Simulation summary

At the r2SCAN meta-GGA level, In2AlGa3P6 [P1, triclinic] shows an a-axis lattice constant of 6.852 Å, a b of 6.859 Å, a length of lattice vector c of 6.868 Å, a mass per unit volume of 4.101 g/cm3 and a mean nearest-neighbor separation of 2.389 Å.